Computed values

- cubic Al4 As1 Sb3 (P-43m), Fe substituting for Al (Fe_Al), chemically ordered alloy: r2SCAN+rVV10 nearest-neighbour distance dNN of Fe (neighbour: As), charge 0 2.45 Å, Δr(Fe) from the lattice site, q = 0 0.07 Å, nearest-neighbour distance dNN of Fe (neighbour: As), charge -1 2.44 Å, Δr(Fe) from the lattice site, q = -1 0.10 Å